Simulation summary

Task: estimate the PET-MAD-S 1.6+D3(BJ) (machine-learned potential) result for Y2ScInN4 [R3m].
Answer: lowest optical phonon frequency at Γ (imaginary shown as negative) 97.35 cm^-1

Q: What does DFT (PBEsol) give for Sr2BiTaO6 [R-3] (+3% biaxial strain in the (0001) plane, other dimensions held)?
A: The lowest optical phonon frequency at Γ (imaginary shown as negative) is -47.09 cm^-1, the ⟨ε_∞⟩ is 5.602, the long-wavelength refractive index n_∞ averaged over polarisation directions is 2.367 and the extraordinary minus ordinary refractive index is -0.071.

Task: estimate the DFT (PBEsol) result for Ruddlesden-Popper Ba2ZrO4.
Answer: lowest optical phonon frequency at Γ (imaginary shown as negative) 82.61 cm^-1 and ⟨ε_∞⟩ 4.573

Q: What does DFT (PBE) give for InAsS2 [P-6m2]?
A: The lowest optical phonon frequency at Γ (imaginary shown as negative) is -37.64 cm^-1.

Task: estimate the MACE-MPA-0 (machine-learned potential) result for Sr2ScTaO6 [P4/mmm].
Answer: lowest optical phonon frequency at Γ (imaginary shown as negative) -87.78 cm^-1

Q: What does rigid-ion Morse (force field) give for Sc2MgO4 [R3m]?
A: The lowest optical phonon frequency at Γ (imaginary shown as negative) is 125.3 cm^-1.

Task: estimate the PET-OMAD-S (machine-learned potential) result for Hf4Mo2CN5 [P-3m1].
Answer: lowest optical phonon frequency at Γ (imaginary shown as negative) 52.96 cm^-1

Q: What does PW91 give for cadmoselite (CdSe) ((0001) in-plane biaxial strain of -1.6%)?
A: The lowest optical phonon frequency at Γ (imaginary shown as negative) is 31.57 cm^-1.

Q: What does DFT (PBEsol) give for MgZn3O4 [P3m1] ((11-20) in-plane biaxial strain of +2.4%)?
A: The lowest optical phonon frequency at Γ (imaginary shown as negative) is 68.50 cm^-1.

Q: What does PET-OMat-S (machine-learned potential) give for hcp Ni [P6_3/mmc]?
A: The lowest optical phonon frequency at Γ (imaginary shown as negative) is 130.8 cm^-1.

Q: What does PET-MAD-S 1.6 (machine-learned potential) give for Zr2SeS [Imm2]?
A: The lowest optical phonon frequency at Γ (imaginary shown as negative) is 144.4 cm^-1.

Task: estimate the MEAM (force field) result for rock-salt TiN [Fm-3m] ((001) in-plane biaxial strain of -1.5%).
Answer: lowest optical phonon frequency at Γ (imaginary shown as negative) 408.4 cm^-1